When monoclinic CuPd2Sr2 (#15) is calculated with DFT (r2SCAN), the average partial charge on strontium by Bader partitioning is 1.29 e, the average partial charge on palladium by Bader partitioning is -1.07 e and the average partial charge on copper by Bader partitioning is -0.45 e.